## (101) face of alpha-cristobalite SiO2 with 2.4 O-bound trimethylsilyl groups and 2.4 OH groups per square nanometre, C atom (in CH2O; bonded to 2 H and O, and to C of the surface) of reacted HCHO (turned into C2H5O (with CH3 from the slab, on Si)), adsorbed at a surface density of 0.61 × 10¹⁴ per cm²
PBEsol ΔSCF on r2SCAN+rVV10 geometries results
remark: not checked against measurements; one of several forms of this termination; other products may be lower
ΔBE(C 1s) vs. C bonded to 2 H and O in HCHO(g): -3.19 eV